Simulation summary

intermetallic Ti4Fe [I4/m, #87] was studied in r2SCAN, where its d ln μ/d ln V of the magnetic moment μ equals 6.89 and its bulk modulus B equals 113 GPa.
Sr2Rh4Bi3Sb (strontium rhodium bismuth antimonide) [P-4m2, #115] was studied in r2SCAN, where its d ln μ/d ln V of the magnetic moment μ equals 1.92 and its bulk modulus B equals 89.3 GPa.
intermetallic Y12Co6Ni [Im-3, #204] was studied in r2SCAN, where its d ln μ/d ln V of the magnetic moment μ equals 3.90 and its bulk modulus B equals 48.3 GPa.
Ni5SiSe2 [I4/mmm] was studied in r²SCAN+rVV10, where its d ln μ/d ln V of the magnetic moment μ equals 2.88 and its bulk modulus B equals 55.3 GPa.
Within r2SCAN, Ho2Co3Si5 (holmium cobalt silicide) [C2/c, #15] (remark: 4f moments left out) is found to have a d ln μ/d ln V of the magnetic moment μ of 5.68 and a bulk modulus B of 151 GPa.
Fe3Ge2 [R-3m] was studied in r2SCAN, where its d ln μ/d ln V of the magnetic moment μ equals 1.11 and its bulk modulus B equals 122 GPa.
Within r2SCAN, Y3Sc3IrSi2 (yttrium scandium iridium silicide) [P-62m, #189] is found to have a d ln μ/d ln V of the magnetic moment μ of 0.68 and a bulk modulus B of 85.4 GPa.
FeCuSb2 (iron copper antimonide) [P-3m1, #164] was studied in r2SCAN, where its d ln μ/d ln V of the magnetic moment μ equals 1.12 and its bulk modulus B equals 81.9 GPa.
Within r2SCAN, CrRuP2 [Cmc21] is found to have a d ln μ/d ln V of the magnetic moment μ of 1.81 and a bulk modulus B of 141 GPa.
CoPdSb2 (cobalt palladium antimonide) [P-3m1, #164] was studied in r2SCAN, where its d ln μ/d ln V of the magnetic moment μ equals 8.75 and its bulk modulus B equals 117 GPa.
intermetallic CrMnNi2 [I4/mmm, #139] was studied in r2SCAN, where its d ln μ/d ln V of the magnetic moment μ equals 0.94 and its bulk modulus B equals 157 GPa.
intermetallic MnFe2Co [I4/mmm, #139] was studied in r2SCAN, where its d ln μ/d ln V of the magnetic moment μ equals 0.82 and its bulk modulus B equals 152 GPa.
CrHfN2 (chromium hafnium nitride) [I41/amd, #141] was studied in r2SCAN, where its d ln μ/d ln V of the magnetic moment μ equals 0.82 and its bulk modulus B equals 238 GPa.
intermetallic TaMnRhPt [Pmmm, #47] was studied in r2SCAN, where its d ln μ/d ln V of the magnetic moment μ equals 1.12 and its bulk modulus B equals 225 GPa.
Within r2SCAN, Ba2InZrO6 (barium indium zirconium oxide) [Fm-3m, #225] is found to have a d ln μ/d ln V of the magnetic moment μ of 0.41 and a bulk modulus B of 126 GPa.
Ba3NiNb2O9 (barium nickel niobium oxide) [P-3m1, #164] was studied in r²SCAN+U, where its d ln μ/d ln V of the magnetic moment μ equals -0.06 and its bulk modulus B equals 150 GPa.
intermetallic Ti6Co5 [Cmmm, #65] was studied in r2SCAN, where its d ln μ/d ln V of the magnetic moment μ equals 3.18 and its bulk modulus B equals 142 GPa.
Within r2SCAN, intermetallic VCr8 [I4/mmm, #139] is found to have a d ln μ/d ln V of the magnetic moment μ of 1.69 and a bulk modulus B of 117 GPa.
MgTi3V5O16 (magnesium titanium vanadium oxide) [P1, #1] was studied in r²SCAN+U, where its d ln μ/d ln V of the magnetic moment μ equals 0.11 and its bulk modulus B equals 123 GPa.
Hf3VP4 (hafnium vanadium phosphide) [P3m1, #156] was studied in r2SCAN, where its d ln μ/d ln V of the magnetic moment μ equals 2.15 and its bulk modulus B equals 133 GPa.
Within r2SCAN, intermetallic Y3PtZn3 [Imm2, #44] is found to have a d ln μ/d ln V of the magnetic moment μ of -2.19 and a bulk modulus B of 71.1 GPa.
Within r2SCAN, YMnCoGe2 (yttrium manganese cobalt germanide) [I-4m2, #119] is found to have a d ln μ/d ln V of the magnetic moment μ of 1.47 and a bulk modulus B of 99.6 GPa.
Within r2SCAN, Gd3MnB7 (gadolinium manganese boride) [Cmcm, #63] is found to have a d ln μ/d ln V of the magnetic moment μ of 0.30 and a bulk modulus B of 153 GPa.
intermetallic V10Co [C2/m, #12] was studied in r2SCAN, where its d ln μ/d ln V of the magnetic moment μ equals 11.5 and its bulk modulus B equals 180 GPa.
intermetallic TiPt3Zn2 [P4/mmm, #123] was studied in r2SCAN, where its d ln μ/d ln V of the magnetic moment μ equals 0.65 and its bulk modulus B equals 198 GPa.
Within r2SCAN, intermetallic Ti3Co2In3 [P-62m, #189] is found to have a d ln μ/d ln V of the magnetic moment μ of 2.06 and a bulk modulus B of 121 GPa.
Fe3NiSb4 [P2/m] was studied in r2SCAN, where its d ln μ/d ln V of the magnetic moment μ equals 1.31 and its bulk modulus B equals 82.0 GPa.
Sr2TaO4 (strontium tantalum oxide) [I4/mmm, #139] was studied in r2SCAN, where its d ln μ/d ln V of the magnetic moment μ equals 0.93 and its bulk modulus B equals 145 GPa.
Within r2SCAN, intermetallic ScHf2Fe [Cmcm, #63] is found to have a d ln μ/d ln V of the magnetic moment μ of 2.00 and a bulk modulus B of 93.6 GPa.
Sr2MnO3S [P4/nmm, #129] was studied in r2SCAN, where its d ln μ/d ln V of the magnetic moment μ equals 0.41 and its bulk modulus B equals 91.3 GPa.
Within r2SCAN, intermetallic ScCoCu [Imma, #74] is found to have a d ln μ/d ln V of the magnetic moment μ of 1.64 and a bulk modulus B of 125 GPa.
Mg2AlTi3S8 (magnesium aluminum titanium sulfide) [R-3m, #166] was studied in r2SCAN, where its d ln μ/d ln V of the magnetic moment μ equals 0.25 and its bulk modulus B equals 80.9 GPa.